Computed values

cuprostibite (Cu2Sb), (001) slab, 6.1 Å film by PBE+D3(BJ) (remark: doubtful: it includes the strain energy of another functional's geometry) => γ_surf 1.12 J m⁻²
tetragonal KAlF4 (potassium aluminum fluoride) [I-4m2, no. 119], (100) slab, 11.0 Å film by PW91 (remark: doubtful: it includes the strain energy of another functional's geometry) => γ_surf 0.25 J m⁻²
NiPt [R-3m], (11-20) surface, 5.4 Å film by MACE-MPA-0 (machine-learned potential) => γ_surf 1.99 J m⁻²
tetragonal Cs2BrI(110) surface [P4/mmm, no. 123], 15.5 Å film by GGA-PBEsol => γ_surf 0.14 J m⁻²
Fe [Fm-3m], (001) surface, 9.1 Å film by GGA-PBE (remark: doubtful: it includes the strain energy of another functional's geometry) => γ_surf 1.88 J m⁻² [experiment: Fe (δ, Im-3m): mean surface energy = 1.91 J/m² (at melting point, in argon, zero creep)]
gamma-Y2Si2O7(010) surface, 5.4 Å film by PET-OMAD-S (machine-learned potential) => γ_surf 1.11 J m⁻²
orthorhombic SiWO4(100) surface [Cmmm, no. 65], 9.5 Å film by GGA-PBEsol => γ_surf 1.73 J m⁻²
hexagonal Sr-Ag-Au-Bi compound Sr2AgAuBi2(11-20) surface [P-6m2, no. 187], 9.8 Å film by PBE+D4 (remark: doubtful: it includes the strain energy of another functional's geometry) => γ_surf 0.72 J m⁻²
A-type Lu2O3(0001) surface, 11.4 Å film by r²SCAN (remark: doubtful: it includes the strain energy of another functional's geometry) => γ_surf 0.89 J m⁻²
B2 ScRu(110) surface [Pm-3m, no. 221], 4.5 Å film by r²SCAN (remark: doubtful: it includes the strain energy of another functional's geometry) => γ_surf 2.06 J m⁻²
Pb2SSe [R-3m], (11-20) surface, 6.5 Å film by GGA-PBE => γ_surf 0.52 J m⁻²
marcasite FeTe2(001) surface, 11.5 Å film by r²SCAN (remark: doubtful: it includes the strain energy of another functional's geometry) => γ_surf 1.07 J m⁻²
WMo3 [C2/m], (100) surface, 13.3 Å film by rev-vdW-DF2 (remark: doubtful: it includes the strain energy of another functional's geometry) => γ_surf 3.31 J m⁻²
monoclinic Y2ScNbO7 (yttrium scandium niobium oxide) [Cm, no. 8], (010) slab, 9.6 Å film by MACE-MPA-0 (machine-learned potential) => γ_surf 1.24 J m⁻²
monoclinic Ti-Ta-Al compound TiTaAl6(010) surface [C2/m, no. 12], 5.7 Å film by MACE-MPA-0 (machine-learned potential) => γ_surf 1.90 J m⁻²
cubic Pd(110) surface [Fm-3m, no. 225], 9.6 Å film by SevenNet-l3i5 (machine-learned potential) => γ_surf 1.34 J m⁻² [experiment: Pd (fcc, Fm-3m): mean surface energy = 2.1 J/m²]
tetragonal Ga3P2As(100) surface [I-4m2, no. 119], 7.7 Å film by PW91 (remark: doubtful: it includes the strain energy of another functional's geometry) => γ_surf 0.67 J m⁻²
NbN [I41md], (110) surface, 6.1 Å film by PET-OMat-S (machine-learned potential) => γ_surf 2.56 J m⁻²
orthorhombic TiMo3N2 (titanium molybdenum nitride) [Imm2, no. 44], (010) slab, 8.4 Å film by PW91 (remark: doubtful: it includes the strain energy of another functional's geometry) => γ_surf 1.94 J m⁻²
Zr4PtZn [C2/m], (100) surface, 21.4 Å film by DFT-LDA => γ_surf 2.25 J m⁻²
tetragonal In5P3Sb2(100) surface [I-4m2, no. 119], 8.7 Å film by PBE+D3 (remark: doubtful: it includes the strain energy of another functional's geometry) => γ_surf 0.62 J m⁻²
rhombohedral NbSiC2(11-20) surface [R3m, no. 160], 9.6 Å film by PET-OMat-S (machine-learned potential) => γ_surf 1.70 J m⁻²
trigonal Rb2PtC2 (rubidium platinum carbide) [P-3m1, no. 164], (11-20) slab, 5.5 Å film by PET-OMat-S (machine-learned potential) => γ_surf 0.20 J m⁻²
rhombohedral YAlO3 (yttrium aluminum oxide) [R-3c, no. 167], (11-20) slab, 5.3 Å film by GGA-PBE => γ_surf 1.11 J m⁻²